Simulation summary

corundum (alumina), F at the O position adjacent to Cl at the O position (F_O–Cl_O), charge -1, spin 1/2, about C1 symmetry, nucleus: Al with 5 O at 1.83 to 2.14 Å, 2.48 Å from the atom with the most spin by HSE06 hybrid DFT (remark: this charge is never the stable one) => ²⁷Al nuclear quadrupole coupling constant (NQCC) -13.2 MHz, EFG asymmetry (V_xx − V_yy)/V_zz 0.60, net unpaired spin inside the atomic Voronoi polyhedron 0.153 electrons, PAW-sphere s spin population of the atom 0.044 electrons, p-orbital spin population in the atom's PAW sphere 0.038 electrons, d contribution to the site's PAW-sphere spin magnetisation 0.010 electrons
wurtzite AlN in P63mc, Ge on Al's site next to Ge on Al's site, charge -1, spin 1/2, about Cs symmetry, nucleus: Al with 4 N at 1.87 to 1.89 Å, 3.24 Å from the atom with the most spin, mean of 2 alike by PBEsol on HSE06 geometries (remark: this charge is never the stable one) => ²⁷Al nuclear quadrupole coupling constant (NQCC) 1.61 MHz, net unpaired spin inside the atomic Voronoi polyhedron 0.013 electrons